{"formula": "uncovered (111) face of palladium", "case": "surface Pd atom (bonded to 9 Pd, and to O of the adsorbate; level with the adsorbate-free surface's top heavy atom; one of 3 alike) beside reacted H2O2 (split into 2 × OH (on Pd)), at a coverage of 0.95/nm²", "xc": "PBEsol ΔSCF on r2SCAN+rVV10 geometries", "remark": "other products may be lower", "core-level Pd 3d5/2 binding energy (from the Fermi level, calibrated to one measured line) [eV]": 335.26, "core-level Pd 3d5/2 binding-energy shift (relative to the substrate's own line) [eV]": 0.18}